Calculations on Cr on the Ta site in Ta2SnO6 in C2/c, No. 15 (on 1 of 8 sublattice sites) with DFT (r2SCAN) yield a net spin magnetisation per cell of 1 Bohr magnetons. Calculations on a (11-20) slab of Fe2CoNi3 in P-3m1, No. 164 (7.4 Å thick film) with DFT (PBEsol) yield a DOS within ~0.2 eV of EF of 1.127 states/eV per atom, a spin polarization P close to the Fermi level of -69.37 % and a largest local magnetic moment (spin contribution) of 2.929 Bohr magnetons. With WC, we obtain for a (10-11) slab of YGa3 in R-3m, No. 166 (10.4 Å thick film) (remark: doubtful: it includes the strain energy of another functional's geometry) a surface energy σ of 1.05 J/m2. With DFT (r2SCAN), we obtain for Pb4At7I in Cm, No. 8 (remark: doubtful: it includes the strain energy of another functional's geometry) a heat of formation of -0.90 eV per atom.